{"compound": "luzonite-type AlAs4Ga3", "system": "Ba on the Al site (BaAl), ordered alloy", "method": "HSE06", "closest barium–arsenic distance, charge state +1 [angstrom]": 2.91, "magnitude of the Ba displacement from its lattice site for defect charge +1 [angstrom]": 1.01, "closest barium–arsenic distance, charge state 0 [angstrom]": 2.93, "magnitude of the Ba displacement from its lattice site for defect charge 0 [angstrom]": 0.94, "closest barium–arsenic distance, charge state -1 [angstrom]": 2.98, "magnitude of the Ba displacement from its lattice site for defect charge -1 [angstrom]": 0.79}